First-principles data

- cubic MgO in Fm$\bar{3}$m, cubic, cleavage along the (211) plane, interlayer spacing 0.86 Å at the cut, mixed Mg/O termination on both faces: HSE06 on r2SCAN geometries (remark: not checked against measurements) relaxed work of separation (both faces together, in the 1×1 cell) 6.02 J/m²
- one Al adatom on free-standing monolayer 1H-MoS$_2$ with two S vacancies, one per face at the closest possible separation, under 6% biaxial tensile strain: r2SCAN+rVV10 (remark: this method missed its lab check) binding energy (at its deepest site, against the free atom, positive if bound) 4.49 eV, energy relative to the free atom (at the transition state for passing through) -3.85 eV, energy relative to bulk Al (at its deepest site) -0.76 eV, energy relative to bulk Al (at the transition state for passing through) -0.12 eV, energy relative to an adatom on the pristine sheet (at its deepest site) -2.03 eV, energy relative to an adatom on the pristine sheet (at the transition state for passing through) -1.38 eV
- Co_4 cluster on a 1T-HfS$_2$ monolayer, adsorption only, no surface reaction: HSE06+D3(BJ)//r2SCAN+rVV10 (remark: the same calculation in r2SCAN+rVV10 missed its lab check; the program warned about an electronic state; the flat form isn't level) energy of the heaped or upright form less the flat-lying form -0.23 eV
- baddeleyite-type HfO$_2$, $\mathrm{C_{O}}$-$\mathrm{C_{O}}$ pair, most stable geometry for each charge state: hybrid DFT (HSE06) (remark: the supercell may bias an open shell's anisotropy; its two charges lie on unlike sites or axes; a charge isn't stable at this strain; not checked against measurements) transition level above the valence band top at a hydrostatic volume change of +1.5% (+1/0) 3.572 eV
- low-density a-InGaZnO$_4$ model with ρ = 5.53 g·cm⁻³, Zn atom (bonded to 4 O at 1.87 to 2.31 Å), pristine structure from quench run 2: DFT (r2SCAN) (remark: such values missed their lab check; a learned potential made the glass) quadrupole coupling C_Q of ⁶⁷Zn 42.3 MHz, field-gradient asymmetry η 0.79
- hydroxylated monoclinic ZrO2(-111), with 4.5 bridging OH per nm², carrying the product of Mo(CO)6 → Mo(CO)5* + CO, reaction Mo(CO)5* + H2 → Mo(CO)5(H2) (which leaves the surface), 1.33 nm² cell: r2SCAN+rVV10 (remark: not checked against measurements) activation barrier (from the adsorbed state) 0.99 eV, transition-state energy (relative to the separated reactants) 0.78 eV, reaction energy (from the separated reactants to the adsorbed products) 0.44 eV, reaction energy (from the separated reactants to the separated products) 1.17 eV, desorption energy of the gaseous product 0.72 eV
- organosilicate glass (SiCOH) with one methyl group to three Si (modelled as Si30C10O55H30), one HF molecule, at one cell's lowest site, centred 2.45 Å from the nearest atom of the undisturbed glass, closest contact H to O 1.64 Å, at rest: r2SCAN+rVV10 (remark: the glass is a bond-switching model) Bader charge of the molecule -0.05 e, bond length in the molecule 0.954 Å, largest displacement of an atom of the glass 0.21 Å, strain energy of the glass 0.06 eV
- hydroxylated (101) face of α-cristobalite (SiO$_2$) bearing 4.9 Q³ silanols per nm², etch step (*NH)(*O)2SiF + H2O(g) → (*NH)(*O)SiF(OH) + *OH (H2O breaking the Si-O back bond; NH in place of one of the site's O neighbours), 1.63 nm² surface cell: HSE06-D3(BJ)//r2SCAN+rVV10 with a ωB97M-V cluster correction (remark: not checked against measurements) adsorption energy before reaction (negative if bound) -0.65 eV, reaction energy (from the separated reactants to the product) 0.02 eV
- Si(NH$_2$)$_2$(OH)-OSiH$_3$ + F⁻ reaction in water (Si–O cleavage, silicon oxynitride cluster model), associative attack at 1 molar etchant, with 3 more water molecules included explicitly: ωB97M-V/SMD//B3LYP-D4 (remark: this method missed its lab check) gas-phase electronic part of the Gibbs energy barrier at 25 °C -75.5 kJ/mol, continuum solvation part of the Gibbs energy barrier at 25 °C 69.1 kJ/mol, zero-point part of the Gibbs energy barrier at 25 °C 12.4 kJ/mol, thermal enthalpy part of the Gibbs energy barrier at 25 °C -5.7 kJ/mol, entropic (-TΔS) part of the Gibbs energy barrier at 25 °C 67.4 kJ/mol
- amorphous In-Ga oxide (In:Ga = 1:1), O atom (of a hydroxyl; neighbours Ga at 1.90 Å (which has 4 O), Ga at 1.90 Å (4 O); H at 1.002 Å; 1.0 Å from the defect) at an O vacancy holding two H (charge +2; as one H on metal and a hydroxyl; the missing O was bonded to 1 In and 2 Ga; nearest metals In at 2.0 Å, Ga at 2.2 Å, Ga at 2.2 Å, Ga at 3.2 Å and In at 3.3 Å): LAK ΔSCF on r2SCAN geometries (remark: a learned potential made the glass; the structure isn't a minimum in HSE06; without the cell's charged background, about 0.2 eV higher per unit of positive charge) core-level O 1s binding-energy shift (relative to its element's mean in the defect-free film) 1.78 eV
- 4H-CSi, point defect $\mathrm{W_{i}}$, most stable geometry for each charge state: DFT (r2SCAN) (remark: not checked against measurements) relaxation volume (charge +2, Fermi level at the valence band top) 16.3 Å³, relaxation volume (charge +2, Fermi level at the conduction band bottom) 17.0 Å³, slope of the formation energy with tensile biaxial strain in the (001) plane (charge +2, Fermi level at the valence band top) -466 meV/%, slope of the formation energy with tensile strain under uniaxial stress along [100] (charge +2, Fermi level at the valence band top, minimum over orientations) -191 meV/%, slope of the formation energy with tensile strain under uniaxial stress along [100] (charge +2, Fermi level at the valence band top, maximum over orientations) -184 meV/%
- one K atom on an ideal, vacancy-free InSe ML membrane (freestanding), as adsorbed: r2SCAN+rVV10 (remark: this method missed its lab check) distance from the sheet's mid-plane 4.94 Å